Calculated properties

MoOCl2 adsorbed on Si-terminated Mo5Si3(110) | RPBE//rev-vdW-DF2 (remark: the same calculation in rev-vdW-DF2 missed its lab check on binding energies) | harmonic free energy of adsorption at 10 Pa (200 °C) -0.69 eV | harmonic free energy of adsorption at 10 Pa (300 °C) -0.37 eV | harmonic free energy of adsorption at 10 Pa (400 °C) -0.06 eV
atomic F adsorbed on Si-terminated C49-TiSi2(021) (axes a < c < b) | optB88-vdW//rev-vdW-DF2 (remark: the same calculation in rev-vdW-DF2 missed its lab check on binding energies) | harmonic free energy of adsorption at 10 Pa (200 °C) -4.16 eV | harmonic free energy of adsorption at 10 Pa (300 °C) -3.95 eV | harmonic free energy of adsorption at 10 Pa (400 °C) -3.74 eV
SiF$_{3}$I* on Si-terminated t-MoSi$_{2}$(112) | rev-vdW-DF2 (remark: this method missed its lab check on binding energies) | harmonic free energy of adsorption at 10 Pa (200 °C) 0.85 eV | harmonic free energy of adsorption at 10 Pa (300 °C) 1.09 eV | harmonic free energy of adsorption at 10 Pa (400 °C) 1.33 eV
cyclic adsorbate cyclo[C(CH$_{2}$CH$_{3}$)CH$_{2}$CH$_{2}$CHCHCH] on a Mo(321) slab | rev-vdW-DF2 (remark: this method missed its lab check on binding energies) | harmonic free energy of adsorption at 10 Pa (200 °C) -1.61 eV | harmonic free energy of adsorption at 10 Pa (300 °C) -1.30 eV | harmonic free energy of adsorption at 10 Pa (400 °C) -1.01 eV